Simulation summary

According to DFT (r2SCAN), Zr2ZnGa5 in I4/mmm has a formation energy per atom of -0.51 eV per atom.

According to DFT (r2SCAN), Rb2HfP2 in Ibam has a formation energy per atom of -0.85 eV per atom.

According to DFT (PBEsol), CaPb2F6 in Immm has a formation energy per atom of -2.86 eV per atom.

According to DFT (r2SCAN), TlSnSbS3 in Cc has a formation energy per atom of -0.42 eV per atom.

According to DFT (r2SCAN), AgCu2AsTe4 in I-42m has a formation energy per atom of -0.05 eV per atom.

According to DFT (PBEsol), SrCaPt in Pnma has a formation energy per atom of -0.69 eV per atom.

At the DFT (r2SCAN) level, YRh3Zn2 in Cmmm shows a formation energy per atom of -0.52 eV per atom.

At the DFT (r2SCAN) level, PbGeS3 in Pnma shows a formation energy per atom of -0.40 eV per atom.

At the DFT (r2SCAN) level, Na2C2O4 in P21/c shows a formation energy per atom of -1.65 eV per atom. Experimentally, Na2C2O4 (P21/c) has a formation enthalpy of -1318 kJ/mol (298 K).

According to DFT (r2SCAN), Pb(SCN)Cl in Pnma has a formation energy per atom of -0.38 eV per atom.

At the r2SCAN+rVV10 level, Tl2ZnSe2 in P-4m2 shows a formation energy per atom of -0.52 eV per atom.

At the rev-vdW-DF2 level, (CF4)(ClF) in R3m shows a formation energy per atom of -1.47 eV per atom.